{"compound": "the reaction 2 Ni(dmap)2(g) + SiHCl3(g) + H2(g) → Ni2Si(s) + 2 Hdmap(g) + 2 CH3N(CH3)CH2C(CH3)O(g) + 3 HCl(g)", "system": "Hdmap: 1-dimethylamino-2-propanol, dmap: 1-dimethylamino-2-propoxide", "method": "r²SCAN+rVV10//rev-vdW-DF2", "remark": "this method missed its lab check, putting depositions too far uphill", "ZPE-uncorrected reaction energy (electronic energies only) [eV]": 1.48, "ΔG at 200 °C with each gas at 1 bar [eV]": -1.73, "ΔG at 300 °C with each gas at 1 bar [eV]": -2.36, "ΔG at 400 °C with each gas at 1 bar [eV]": -2.98}
{"compound": "reaction Ti(N(CH3)2)2Cl2(g) + 4 Si2H6(g) → TiSi2(s) + 2 CH3NCH2(g) + 2 SiH3Cl(g) + 2 H2(g) + 4 SiH4(g)", "method": "RPBE//rev-vdW-DF2", "remark": "this method missed its lab check, putting depositions too far uphill", "ZPE-uncorrected reaction energy (electronic energies only) [eV]": 2.19, "ΔG at 200 °C with each gas at 1 bar [eV]": -0.98, "ΔG at 300 °C with each gas at 1 bar [eV]": -1.54, "ΔG at 400 °C with each gas at 1 bar [eV]": -2.09}
{"compound": "reaction CoCp(CO)2(g) + 2 SiH3N(CH3)2(g) → CoSi2(s) + CpH(g) + 2 HN(CH3)2(g) + 2 CO(g) + 3/2 H2(g)", "method": "rev-vdW-DF2", "remark": "this method missed its lab check, putting depositions too far uphill", "ZPE-uncorrected reaction energy (electronic energies only) [eV]": 0.50, "ΔG at 200 °C with each gas at 1 bar [eV]": -1.58, "ΔG at 300 °C with each gas at 1 bar [eV]": -2.01, "ΔG at 400 °C with each gas at 1 bar [eV]": -2.44}
{"compound": "reaction Ni(dmap)2(g) + 5/3 Al(CH3)3(g) → NiAl(s) + 2/3 AlH2(dmap)(g) + 4/3 CH3N(CH3)CH2C(CH3)O(g) + 5 CH3(g)", "system": "dmap: 1-dimethylamino-2-propoxide", "method": "r²SCAN+rVV10//rev-vdW-DF2", "remark": "this method missed its lab check, putting depositions too far uphill", "ZPE-uncorrected reaction energy (electronic energies only) [eV]": 6.94, "ΔG at 200 °C with each gas at 1 bar [eV]": 3.05, "ΔG at 300 °C with each gas at 1 bar [eV]": 2.37, "ΔG at 400 °C with each gas at 1 bar [eV]": 1.70}
{"compound": "the reaction Ni(acac)2(g) + SiH4(g) → NiSi(s) + 2 Hacac(g) + H2(g)", "system": "Hacac: acetylacetone (enol), acac: acetylacetonate", "method": "r²SCAN+rVV10//rev-vdW-DF2", "remark": "this method missed its lab check, putting depositions too far uphill", "ZPE-uncorrected reaction energy (electronic energies only) [eV]": -1.51, "ΔG at 200 °C with each gas at 1 bar [eV]": -2.19, "ΔG at 300 °C with each gas at 1 bar [eV]": -2.34, "ΔG at 400 °C with each gas at 1 bar [eV]": -2.49}
{"compound": "reaction 1/3 Al(CH3)3(g) + CoCl2(g) → Co(s) + 1/3 AlCl3(g) + CH3Cl(g)", "method": "optB88-vdW//rev-vdW-DF2", "remark": "this method missed its lab check, putting depositions too far uphill", "ZPE-uncorrected reaction energy (electronic energies only) [eV]": -2.16, "ΔG at 200 °C with each gas at 1 bar [eV]": -1.85, "ΔG at 300 °C with each gas at 1 bar [eV]": -1.80, "ΔG at 400 °C with each gas at 1 bar [eV]": -1.74}
{"compound": "reaction 5 TiCpCl3(g) + 31/4 Si3H8(g) → Ti5Si3(s) + 5 cyclo[CH(SiH3)CHCHCHCH](g) + 15/2 SiCl2(g) + 8 H2(g) + 31/4 SiH4(g)", "method": "optB88-vdW//rev-vdW-DF2", "remark": "this method missed its lab check, putting depositions too far uphill", "ZPE-uncorrected reaction energy (electronic energies only) [eV]": 15.64, "ΔG at 200 °C with each gas at 1 bar [eV]": 5.95, "ΔG at 300 °C with each gas at 1 bar [eV]": 4.16, "ΔG at 400 °C with each gas at 1 bar [eV]": 2.40}
{"compound": "reaction 3/2 [RhCl(CO)2]2(g) + 8 SiH2I2(g) → Rh3Si4(s) + 4 SiI4(g) + 6 CO(g) + 13/2 H2(g) + 3 HCl(g)", "method": "RPBE//rev-vdW-DF2", "remark": "this method missed its lab check, putting depositions too far uphill", "ZPE-uncorrected reaction energy (electronic energies only) [eV]": 0.81, "ΔG at 200 °C with each gas at 1 bar [eV]": -4.98, "ΔG at 300 °C with each gas at 1 bar [eV]": -6.06, "ΔG at 400 °C with each gas at 1 bar [eV]": -7.14}